Calculated properties

Within LDA+U, V2Ni2ZnO8 (Cmce, orthorhombic) (remark: doubtful: it includes the strain energy of another functional's geometry) is found to have an energy of mixing ΔE_mix (reference states: Zn3V2O8 and Ni3V2O8, both in space group Cmce) of 1.114 meV atom⁻¹.

Within LDA+U, V4Ni5ZnO16 (C2/m, monoclinic) (remark: doubtful: it includes the strain energy of another functional's geometry) is found to have an energy of mixing ΔE_mix (reference states: Zn3V2O8 and Ni3V2O8, both in space group Cmce) of 0.867 meV atom⁻¹.